DFT results

Formula  Symmetry  Method  Bader volume averaged over Ag sites [Å³]  Bader volume averaged over Ca sites [Å³]  Bader volume averaged over V sites [Å³]  Bader volume averaged over O sites [Å³]
CaAg2V4O12  P4/nbm  r2SCAN  18.2  11.7  7.5  15.3